Simulation summary

When a Br substitutional on O (next to 4 La) in La2Sn2O7 pyrochlore (1/28 substitution) is calculated with SevenNet-l3i5+D3(BJ) (machine-learned potential), the energy of substitution is 6.52 eV.
We ran r2SCAN on a Cl substitutional on Br (2-fold site) in orthorhombic TlPbBr3 (Cmcm) (1/18 substitution) and found that its energy of substitution is -0.22 eV.